Simulation summary

| Crystal | Case | Theory | Remark | Result |
|---|---|---|---|---|
| Bi at the Σ13 (431)[$\bar{1}$11] symmetric tilt grain boundary in bcc Mo | Γ = 1/1.01 atoms/nm² | r2SCAN | only its sign was checked against measurements | Rice-Wang ΔW$_{sep}$ per solute, no solute migration to a better surface site after cleavage (< 0 embrittling) -2.56 eV; change in work of separation per area, solute retained at the site exposed by cleavage -0.41 J m⁻² |
| Hf-doped Σ3 (112)[1$\bar{1}$0] symmetric tilt grain boundary of fcc Cu | Γ = 1/0.63 atoms/nm² | r2SCAN | only its sign was checked against measurements | solute-induced change in the work of separation per solute atom in the Rice-Wang model, lowest-energy site on either fracture surface (negative = embrittling) 0.34 eV; areal change in separation energy caused by the solute, for the most favorable site on either fracture surface 0.09 J m⁻² |
| Sn substituting for Cu at the (112)[1-10] symmetric tilt grain boundary in θ-CuAl2 | one solute atom per 0.83 nm² | r2SCAN | not checked against measurements; the fracture surfaces are metastable | solute-induced change in the work of separation per solute atom in the Rice-Wang model, lowest-energy site on either fracture surface (negative = embrittling) -2.17 eV; areal change in separation energy caused by the solute, for the most favorable site on either fracture surface -0.42 J m⁻²; solute segregation energy to the free surface of CuAl$_{2}$, substitutional bulk reference, most favourable site on either fracture surface (negative favours segregation) -2.61 eV |
| interstitial C at the coincidence interface of Si-terminated NiSi2(111) with N-terminated TiN(111) | one solute atom per 0.88 nm², matched at 7:12 surface cells, rotated by 10.9°, TiN strained by -2.8% and -2.8% | RPBE | the same calculation in r2SCAN missed its lab check; an idealized interface, with no sites tried inside the TiN; the conductor would break within itself first; the fracture surfaces are metastable | change in ideal work of separation per segregant atom, Rice-Wang thermodynamic model, segregant on the NiSi$_{2}$ fracture surface (negative if embrittling) -0.28 eV |